First-principles data

## ordered Zr₀.₅Ti₀.₅O₂ (C2/m, No. 12), -1.5% biaxial (001) strain at constant perpendicular cell length
GGA-PBE results
remark: doubtful
directional harmonic mean hole mass ⟨1/mh*⟩⁻¹: 2.093 m₀
E_strained − E_unstrained: 7.905 meV per atom

## aluminum niobate (P-4m2, No. 115), at 5 gigapascals
LDA results
remark: doubtful
directional harmonic mean hole mass ⟨1/mh*⟩⁻¹: 1.050 m₀

## MoS2, sheet
non-SCC DFTB+LJ (tight binding) results
directional harmonic mean hole mass ⟨1/mh*⟩⁻¹: 0.695 m₀

## W4S7Te (P3m1), +1.5% uniaxial strain along [11-20]
PBE+D3(BJ) results
remark: doubtful: the gap is so narrow that the bands may be inverted
directional harmonic mean hole mass ⟨1/mh*⟩⁻¹: 0.886 m₀